Si-I, Ta interstitial (Ta_{i}), charge +1, spin 1, about C3v symmetry, nucleus: Si with 4 Si at 2.34 to 2.46 Å and 1 Ta at 2.81 Å, 2.81 Å from the atom with the most spin, mean of 3 alike by PBEsol on HSE06 geometries (remark: the ground state is unsure; sensitive to the k-mesh) => net spin on the atom (in its Voronoi cell) 0.049 electrons